IrLuSi (Pnma) by r2SCAN => modulus of rigidity (G) 92.5 GPa, Young's modulus E 235 GPa, Poisson's ratio σ 0.27, ρ 12.9 g/cc, hydrostatic bulk modulus 168 GPa, universal elastic anisotropy index 0.31
Cu₄Sc₃Y (P4/mmm) by r2SCAN => modulus of rigidity (G) 38.3 GPa, Young's modulus E 100 GPa, Poisson's ratio σ 0.31, ρ 5.54 g/cc, hydrostatic bulk modulus 89.2 GPa, universal elastic anisotropy index 0.04
ZrMnZnS₄ (Imma) by r2SCAN => modulus of rigidity (G) 31.2 GPa, Young's modulus E 82.2 GPa, Poisson's ratio σ 0.32, ρ 3.94 g/cc, hydrostatic bulk modulus 75.6 GPa, universal elastic anisotropy index 0.53
ZnY₃Te₂ (Immm) by r2SCAN+rVV10 => modulus of rigidity (G) 34.3 GPa, Young's modulus E 87.1 GPa, Poisson's ratio σ 0.27, ρ 5.86 g/cc, hydrostatic bulk modulus 63.1 GPa, universal elastic anisotropy index 1.9